First-principles data

Q: What does DFT (PBEsol) give for RhRuLa2Ge2 (P-4m2)?
A: The B0 is 80 GPa.

Task: estimate the hybrid DFT (HSE06) result for Cd2Cs2OSe2 (C2/m).
Answer: formation enthalpy -1.1 eV atom⁻¹

Q: What does DFT (r2SCAN) give for AlMoB4 (P6/mmm)?
A: The V/N is 9 A^3/atom.

Task: estimate the DFT (PBEsol) result for RhZrTa4 (P4/mmm).
Answer: formation enthalpy -0.1 eV atom⁻¹